C27H18Br2 (space group C2) / r²SCAN+rVV10 / conduction-band density-of-states effective mass 6.2 m_e / effective conduction band density of states (300 K) 3.9e+20 per cm³ / ΔE to next CB 0.42 eV / hole eff. mass 16 m_e / valence band DOS mass 11 m_e / valence-band effective DOS at 300 K 9e+20 per cm³